When C18H38Cl4CrO4Zn2 [P-1] is calculated with r²SCAN+rVV10 shifted to the HSE06 gap, the optical absorption edge at 1 μm⁻¹ (direct transitions only) is 6.27 eV, the calculated E_onset − Eg is 2.63 eV, the optical absorption edge at 10 μm⁻¹ (direct transitions only) is 7.64 eV, the absorption coefficient at 589 nm from direct transitions is 0.00 per μm and the ideal solar cell efficiency for a 0.5 μm thick absorber with direct absorption only is 0.0 %.
We ran r²SCAN+rVV10 shifted to the HSE06 gap on Cs3Li2Br5 [Imm2] and found that its optical absorption edge at 1 μm⁻¹ (direct transitions only) is 5.83 eV, its calculated E_onset − Eg is 0.22 eV, its optical absorption edge at 10 μm⁻¹ (direct transitions only) is 6.43 eV, its absorption coefficient at 589 nm from direct transitions is 0.00 per μm and its ideal solar cell efficiency for a 0.5 μm thick absorber with direct absorption only is 0.0 %.
When K2VBr4 [Cmmm] is calculated with r²SCAN+U+rVV10 shifted to the HSE06 gap, the optical absorption edge at 1 μm⁻¹ (direct transitions only) is 4.44 eV, the calculated E_onset − Eg is 0.52 eV, the optical absorption edge at 10 μm⁻¹ (direct transitions only) is 5.96 eV, the absorption coefficient at 589 nm from direct transitions is 0.00 per μm and the ideal solar cell efficiency for a 0.5 μm thick absorber with direct absorption only is 0.0 %.
When Na3Li3MgCl8 [R-3m] is calculated with r²SCAN shifted to the HSE06 gap, the optical absorption edge at 1 μm⁻¹ (direct transitions only) is 6.97 eV, the calculated E_onset − Eg is 0.02 eV, the optical absorption edge at 10 μm⁻¹ (direct transitions only) is 7.61 eV, the absorption coefficient at 589 nm from direct transitions is 0.00 per μm and the ideal solar cell efficiency for a 0.5 μm thick absorber with direct absorption only is 0.0 %.
We ran r²SCAN+U shifted to the HSE06 gap on K2NaFeO3 [Cmme] and found that its optical absorption edge at 1 μm⁻¹ (direct transitions only) is 4.24 eV, its calculated E_onset − Eg is 0.26 eV, its optical absorption edge at 10 μm⁻¹ (direct transitions only) is 4.51 eV, its absorption coefficient at 589 nm from direct transitions is 0.00 per μm and its ideal solar cell efficiency for a 0.5 μm thick absorber with direct absorption only is 0.0 %.
When Li2BaZrF8 [I-4] is calculated with r²SCAN shifted to the HSE06 gap, the optical absorption edge at 1 μm⁻¹ (direct transitions only) is 8.45 eV, the calculated E_onset − Eg is 0.10 eV, the optical absorption edge at 10 μm⁻¹ (direct transitions only) is 8.83 eV, the absorption coefficient at 589 nm from direct transitions is 0.00 per μm and the ideal solar cell efficiency for a 0.5 μm thick absorber with direct absorption only is 0.0 %.
We ran r²SCAN+U shifted to the HSE06 gap on Mn2HfGe4O12 [P4/nbm] and found that its optical absorption edge at 1 μm⁻¹ (direct transitions only) is 4.48 eV, its calculated E_onset − Eg is 1.14 eV, its optical absorption edge at 10 μm⁻¹ (direct transitions only) is 5.53 eV, its absorption coefficient at 589 nm from direct transitions is 0.00 per μm and its ideal solar cell efficiency for a 0.5 μm thick absorber with direct absorption only is 0.2 %.
We ran r²SCAN+rVV10 shifted to the HSE06 gap on C15H20O2 [Cc] and found that its optical absorption edge at 1 μm⁻¹ (direct transitions only) is 5.07 eV, its calculated E_onset − Eg is 0.04 eV, its optical absorption edge at 10 μm⁻¹ (direct transitions only) is 5.45 eV, its absorption coefficient at 589 nm from direct transitions is 0.00 per μm and its ideal solar cell efficiency for a 0.5 μm thick absorber with direct absorption only is 0.0 %.
When LiErSeS [R3m] is calculated with r²SCAN shifted to the HSE06 gap (remark: 4f levels left out), the optical absorption edge at 1 μm⁻¹ (direct transitions only) is 3.81 eV, the calculated E_onset − Eg is 1.16 eV, the optical absorption edge at 10 μm⁻¹ (direct transitions only) is 3.85 eV, the absorption coefficient at 589 nm from direct transitions is 0.00 per μm and the ideal solar cell efficiency for a 0.5 μm thick absorber with direct absorption only is 0.1 %.
When NaMg2NpO6 [R3] is calculated with r²SCAN shifted to the HSE06 gap + SOC, the optical absorption edge at 1 μm⁻¹ (direct transitions only) is 2.86 eV, the calculated E_onset − Eg is 0.02 eV, the optical absorption edge at 10 μm⁻¹ (direct transitions only) is 4.14 eV, the absorption coefficient at 589 nm from direct transitions is 0.00 per μm and the ideal solar cell efficiency for a 0.5 μm thick absorber with direct absorption only is 5.9 %.
When SrCaMnSe3 [Cmcm] is calculated with r²SCAN+rVV10 shifted to the HSE06 gap, the optical absorption edge at 1 μm⁻¹ (direct transitions only) is 3.28 eV, the calculated E_onset − Eg is 0.52 eV, the optical absorption edge at 10 μm⁻¹ (direct transitions only) is 3.45 eV, the absorption coefficient at 589 nm from direct transitions is 0.00 per μm and the ideal solar cell efficiency for a 0.5 μm thick absorber with direct absorption only is 2.6 %.
We ran r²SCAN shifted to the HSE06 gap on Th3WN6 [Cmc21] and found that its optical absorption edge at 1 μm⁻¹ (direct transitions only) is 3.53 eV, its calculated E_onset − Eg is 0.35 eV, its optical absorption edge at 10 μm⁻¹ (direct transitions only) is 3.97 eV, its absorption coefficient at 589 nm from direct transitions is 0.00 per μm and its ideal solar cell efficiency for a 0.5 μm thick absorber with direct absorption only is 1.1 %.